We ran PBEsol+D3(BJ) on As₂BiLi₁₂P (space group Imm2, no. 44) (-1.2% strain applied along the [010] axis) (remark: doubtful: the gap is so narrow that the bands may be inverted) and found that its hole effective mass (harmonic mean over directions) is 0.389 m₀.
When Pt₄SSe₉V (space group P3m1, no. 156) is calculated with rev-vdW-DF2, the formation energy per atom is -0.4 eV atom⁻¹.
We ran LDA on Co₄Ga (space group I4/m, no. 87) and found that its atomic volume is 10 Å^3/atom.
We ran r2SCAN on GeHf₂O₈Sn (space group Pmmm, no. 47) and found that its formation energy per atom is -2.8 eV atom⁻¹.